HSE06 on r2SCAN geometries run on amorphous In-Ga-Zn oxide (In:Ga:Zn = 4:1:1), In atom (bonded to 5 O; to 6 O without the defect; 2.35 Å from the defect) at an O vacancy holding one H (charge +1; as H on metal; the missing O was bonded to 3 In and 1 Zn; nearest metals Zn at 1.9 Å, In at 2.1 Å, In at 2.2 Å, In at 2.4 Å and In at 3.6 Å) (remark: such values missed their lab check, which had only other elements; a learned potential made the glass; the sign means little, as η is near 1) finished: ¹¹⁵In quadrupole coupling C_Q (eQV_zz/h) = -199 MHz
HSE06 + Boltzmann transport with a constant mean free path run on orthorhombic tungsten telluride, r2SCAN structure, axes a < b < c (remark: the same calculation in r2SCAN missed its lab check; without dispersion, so weakly bound layers or chains may lie too far apart; its Fermi surface is small, so slight doping could change this greatly; this method found a gap on its coarse mesh, which may be false; so anisotropic that a polycrystal's value can lie far from the mean) finished: Hall carrier density at 295 K from the absolute value of the average Hall coefficient = 0.229 ×10²² cm⁻³, ratio of Hall mobility to mean free path (in nm) at 295 K = 0.809 cm²/Vs
hybrid DFT (HSE06) run on alpha-quartz silicon dioxide, oxygen–zirconium defect pair (Oᵢ–Zr_Si), charge +2, spin 1, about C1 symmetry, nucleus: Si with 4 O at 1.56 to 1.91 Å, 2.76 Å from the atom with the most spin finished: spin density integrated over the atom's Voronoi cell = 0.022 electrons, Ns↑ − Ns↓ in the atom's PAW sphere = 0.003 electrons, PAW-sphere p spin population of the atom = 0.009 electrons, d-projected spin magnetization within the atom's PAW sphere = 0.007 electrons
HSE06 on r2SCAN+rVV10 geometries run on polar orthorhombic (Pca21) ZrO2 with Ce on 6.25% of the cation sites, (111) film at -3% biaxial strain, one quasi-random Zr30Ce2O64 cell, uniform polarization reversal with oxygen crossing the cation planes, through Pbcm finished: calculated VBM–CBM gap (at the transition state) = 4.1 eV
r2SCAN+rVV10//rev-vdW-DF2 run on RuO4 adsorbed on Ru(10-11) (remark: the same calculation in rev-vdW-DF2 missed its lab check; some starts fell apart, so it may be short-lived) finished: energy of adsorption (negative = exothermic) = -7.02 eV, formation energy (reference species: Ru(s), H₂O(g), H₂(g)) = 0.17 eV
r2SCAN+rVV10 run on orthorhombic Pca2_1 HfO₂ with La and Ce on 12.5% and 6.25% of the cation sites and compensating V_O on 3.12% of the O sites, stress-free, one quasi-random Hf26La4Ce2O62 cell (remark: the polar phase is strongly distorted) finished: mean static dielectric constant at fixed strain = 24.8, εaa(0) at fixed strain, a being the long axis = 22.2, εb at fixed strain (static) = 25.6, static dielectric constant along the polar c axis at fixed strain = 26.6
RPBE on r2SCAN geometries run on TaC (tantalum monocarbide) [No. 225], solute Zn atoms, rich limits set by the pure elements or spontaneous vacancies, ignoring other compounds (remark: not checked against measurements) finished: equilibrium interstitial diffusion activation energy Q in the Ta-rich limit, measured from its lowest-energy site = 7.68 eV, equilibrium interstitial diffusion activation energy Q in the C-rich limit, measured from its lowest-energy site = 8.09 eV
r2SCAN+rVV10//rev-vdW-DF2 run on CH₃CH₂CH₂CH₃ adsorbed on CsCl-type RuSi(110) with Ru/Si termination (remark: the same calculation in rev-vdW-DF2 missed its lab check) finished: energy of adsorption (negative = exothermic) = -0.55 eV, ΔE_form (ref. CH₄(g) and H₂(g)) = 1.67 eV
r2SCAN+rVV10 run on 2×1-reconstructed clean Ge(001), reaction C2H2(g) → C2H2* (addition to dangling bonds; one C atom bonds to each site) at neighbouring atoms of two dimers in one row (bare Ge and bare Ge), 2.56 nm² cell finished: distance between C and Ge at the transition state, the shorter of two bonds the reaction forms = 2.16 angstrom, TS bond distance C-Ge, longer of the two bonds formed in the reaction = 2.51 angstrom, lower bound on the imaginary frequency of the transition state = 242 1/cm
DFT (r2SCAN) run on amorphous Ga₂O₃ (a-Ga₂O₃), O atom (bonded to 3 Ga; 3.13 Å from the defect) at an O vacancy holding one H (charge -1; as H on metal; the missing O was bonded to 3 Ga; nearest metals Ga at 1.1 Å, Ga at 1.6 Å, Ga at 2.5 Å, Ga at 3.1 Å and Ga at 3.4 Å) (remark: not checked against measurements; a learned potential made the glass; metals trap two of the electrons, and in HSE06 such forms are almost never as stable as charge +1; without the cell's charged background, about 0.2 eV higher per unit of positive charge; with the core hole its sign may differ) finished: ΔEB(O 1s, initial state) with respect to the pristine-film O average = 0.65 eV, defect-induced initial-state shift in the O 1s binding energy of the same atom = -0.09 eV
HSE06 + transition-state theory with r2SCAN prefactors run on an O vacancy in amorphous InGaZnO4 of low density (5.24 g/cm³), 168-atom sample no. 4 (remark: a learned potential made the glass; not checked against measurements) finished: log10(D [cm²/s]) (q = +2, T = 100 °C) = -25.8, log10(D [cm²/s]) (q = +2, T = 200 °C) = -20.9, log10(D [cm²/s]) (q = +2, T = 300 °C) = -17.8, log10(D [cm²/s]) (q = +2, T = 400 °C) = -15.5
rev-vdW-DF2 run on single Au adatom on a free-standing pristine 1H-TaS₂ monolayer, where it lands, in a periodic sheet of 48 atoms finished: work function Φ from the vacuum level on the atom's side = 5.70 eV
ωB97M(2) with measured sublimation enthalpies and rev-vdW-DF2's formation energy of the solid run on reaction Co(acac)3(g) + 2 SiHCl3(g) + 13/2 H2(g) → CoSi2(s) + 2 CH2CO(g) + 5 C2H4(g) + CO(g) + 6 HCl(g) + 3 H2O(g), acac: acetylacetonate (remark: the same calculation in ωB97M-V missed its lab check) finished: reaction enthalpy at 298 K = 8.84 eV
rev-vdW-DF2 run on the reaction CHCHCHC* → CHCHC* + CH* on Ni/Si-terminated NiSi(010) (axes b < a < c) (remark: the surface itself rearranges) finished: C···C distance in the TS, breaking bond = 2.30 angstrom, ν‡ (magnitude of the imaginary frequency, fixed slab) = 64 1/cm, Bader charge on the adsorbate in the transition state (net) = -2.69 e, ZPE difference between transition state and initial state = -0.10 eV
rev-vdW-DF2 run on atomic O on the Al-terminated θ-CuAl2(001) surface, the most weakly bound atom of an adsorbed layer of 5.5 O atoms/nm² (4 per cell), with the others left on the surface, most stable site finished: O height above the topmost atoms of the clean surface = 0.98 angstrom, O–Al nearest-neighbour distance = 1.84 angstrom, distance d_O–O to the nearest neighbouring O of the overlayer = 3.36 angstrom, Bader charge on O = -1.73 e
HSE06 on r2SCAN geometries run on SnO2 (P42/mnm) with W on 6.25% of the Sn sites (1.7×10²¹ cm⁻³), periodic array of neutral dopants, at the undoped r2SCAN lattice, no spin-orbit coupling (remark: not checked against measurements; dopant states pin the Fermi level, so the carrier count is an estimate) finished: calculated average majority-spin in-gap impurity band energy relative to the VBM = 2.59 eV, calculated energy of the in-gap impurity band bottom in the majority-spin channel with respect to the valence band edge = 2.46 eV, calculated energy from the top of the valence band to the top of the majority-spin impurity band within the bandgap = 2.66 eV, in-gap impurity band filling (majority spin) = 100 %, degree of localisation on W of the majority-spin impurity band in the gap = 73 %, combined contribution of the sites adjacent to the W dopant to the spin-majority defect band in the gap = 7 %